TiTaMnCo (#216) by DFT (r2SCAN) -> 3d-projected electron count per Ti site in the occupied bands 2.9, E$_{F}$-referenced center of mass of the occupied Ti 3d partial DOS -2.16 eV, 5d-projected electron count per Ta site in the occupied bands 4.1, E$_{F}$-referenced center of mass of the occupied Ta 5d partial DOS -2.67 eV, 3d-projected electron count per Mn site in the occupied bands 6.0, E$_{F}$-referenced center of mass of the occupied Mn 3d partial DOS -1.60 eV